We ran DFT-PBEsol on the (100) surface of Sc2Pd2Sn (P4/mbm) (3.7 Å film) and found that its work function is 4.02 eV.

When the point defect S_F (next to 2 Ni and 1 Zn) in orthorhombic SrNi2ZnF8 (Cmmm, No. 65) (1/32 substitution) is calculated with DFT-r2SCAN, the net spin moment of the cell is 17 μB and the largest spin moment on one atom is 1.763 μB.

When triclinic Tl4ZrTe4 (P-1, No. 2) is calculated with SCAN0, the calculated band gap is 1.75 eV.

When the (10-11) surface of trigonal BaCa2P2 (P-3m1, No. 164) (10.8 Å thick film) is calculated with optB88-vdW, the ionization energy is 3.31 eV.

When a (11-20)-oriented film of Mn3N (thickness ~8 Å, Fe replacing the outermost Mn atoms) is calculated with DFT-r2SCAN (remark: doubtful), the density of states within about 0.2 eV of the Fermi level is 0.642 states/eV per atom, the spin polarisation near the Fermi level is -3.77 % and the largest spin moment on one atom is 2.925 μB.

We ran DFT-HSE06 on the (0 1 0) surface of orthorhombic Ba2CaF6 (Immm, No. 71) (5.9 Å thick film) and found that its ionization energy is 9.29 eV.

When the point defect Va_Sb^{0} in orthorhombic Mg2Pt5Sb (Pbam, No. 55) (32-atom cell, chemical potentials of the pure elements) is calculated with MS-B86bl (remark: doubtful: it includes the strain energy of another functional's geometry), the defect formation energy is 2.15 eV.

We ran MS-PBEl on the (1 0 0) surface of orthorhombic ordered Mg0.5Cd0.5S (Pna2_1, No. 33) (7.1 Å thick film) and found that its ionization energy is 6.29 eV.

We ran MACE-MPA-0 (machine-learned potential) on monoclinic SnSbTe3 (P2_1/m, No. 11) (remark: doubtful: it includes the strain energy of another functional's geometry) and found that its energy of formation is -0.20 eV/atom.

In the lab, bulk CaI2 (P-3m1) shows a band gap of 6.0 eV. We ran HSE06+D3 on a 2D slab of rhombohedral calcium iodide (CaI2) (R-3m, No. 166) (2 layers thick) and found that its calculated band gap is 4.97 eV.

We ran DFT-PBEsol on Mg2Si (P-62m) and found that its density of states within about 0.2 eV of the Fermi level is 0.244 states/eV per atom.

When the point defect Pt_Au in orthorhombic NbAu2 (Cmcm, No. 63) (1/24 substitution) is calculated with PET-OMAD-S (machine-learned potential), the substitution energy is -0.87 eV.

We ran DFT-HSE06 on cubic Ca2PdO4 (Fd-3m, No. 227) and found that its calculated band gap is 0.00 eV.

We ran r²SCAN+D3(BJ) on a 2D slab of rhombohedral Sb2S2Te (R3m, No. 160) (2 layers thick) and found that its mean distance to the nearest neighbour is 2.818 Å, its height between the outermost atoms is 16.26 Å and its mean spacing of the layers is 9.628 Å.

When trigonal TiPt2Se3Te3 (P3m1, No. 156) is calculated with rVV10, the density of states within about 0.4 eV of the Fermi level is 0.510 states/eV per atom, the spin polarisation near the Fermi level is 27.68 % and the largest spin moment on one atom is 0.382 μB.

When rhombohedral Ta3Mo4 (R-3m, No. 166) is calculated with PET-OMat-S (machine-learned potential), the lowest optical phonon at the zone centre (negative if imaginary) is 126.4 cm⁻¹.

When Cd5Hg2S6Se (Imm2) is calculated with DFT-HSE06, the calculated widest gap near the Fermi level is 1.179 eV and the calculated gap between filled and empty levels is 1.179 eV.

When a (11-20)-oriented film of CoCuSn4 (t_film ≈ 9 Å, surface ∥ parent {110}_cubic) is calculated with DFT-HSE06 (remark: doubtful), the density of states within about 0.2 eV of the Fermi level is 0.253 states/eV per atom.

When rhombohedral Ca2Pd3Sn2 (R3m, No. 160) is calculated with MS0 (remark: doubtful: it includes the strain energy of another functional's geometry), the energy of formation is -0.73 eV/atom.

When the (11-20) surface of trigonal PbMn2Cl6 (P-31m, No. 162) (6.4 Å thick film) is calculated with DFT-r2SCAN, the mean distance to the nearest neighbour is 2.456 Å, the distance between the film's outermost nuclei is 5.374 Å and the shortest distance between two atoms is 2.385 Å.

We ran r²SCAN+rVV10 on Co substituting for Ni in MgTiNi4 (F-43m) (1 in 16) and found that its density of states within about 0.4 eV of the Fermi level is 0.807 states/eV per atom.

When monoclinic Cu2Ga2Te3S (C2, No. 5) is calculated with DFT (LDA) (remark: doubtful: it includes the strain energy of another functional's geometry), the energy of mixing from CuGaTe2 and CuGaS2 in the I-42d structure is 24.40 meV/atom.

When orthorhombic BeZnTe2 (Pna2_1, No. 33) is calculated with DFT-HSE06, the lattice constant a is 7.161 Å, the lattice constant b is 8.316 Å, the lattice constant c is 6.834 Å, the density is 5.380 g/cm³, the mean distance to the nearest neighbour is 2.493 Å and the shortest distance between two atoms is 2.438 Å.

We ran DFT (LDA) on tetragonal CsNa2TaS4 (I-42m, No. 121) and found that its calculated band gap is 2.37 eV.

When the (1 0 0) surface of monoclinic CdHg2Zn2Te5 (C2, No. 5) (10.0 Å thick film) is calculated with DFT-r2SCAN, the electron affinity is 3.99 eV.

When Pd2CuAl4 (P4/mmm) is calculated with r²SCAN+SOC, the density of states within about 0.4 eV of the Fermi level is 0.288 states/eV per atom.

When the point defect Va_I^{0} (site 1 of 2) in rhombohedral Sc7NiI12 (R-3, No. 148) (40-atom cell, chemical potentials of the pure elements) is calculated with r²SCAN+rVV10 (remark: doubtful: it includes the strain energy of another functional's geometry), the defect formation energy is 3.79 eV.

When tetragonal V3CoNi2 (P4/mmm, No. 123) is calculated with r²SCAN+rVV10, the calculated band gap is 0.00 eV.

When the point defect Va_Cs^{0} in tetragonal Cs2CuMnCl6 (I4/mmm, No. 139) (30-atom cell, chemical potentials of the pure elements) is calculated with DFT-PBEsol (remark: doubtful), the defect formation energy is 4.28 eV.

We ran DFT-r2SCAN on tetragonal BaIrSbF (P4/nmm, No. 129) and found that its volume is 22.6 Å³/atom.

We ran DFT-PBEsol on the (11-20) surface of trigonal BaYZn2Ge2 (P-3m1, No. 164) (6.4 Å thick film) and found that its surface energy is 1.00 J/m2.

When orthorhombic TaNb2Mo3 (Cmmm, No. 65) is calculated with DFT-r2SCAN, the energy of formation is -0.09 eV/atom.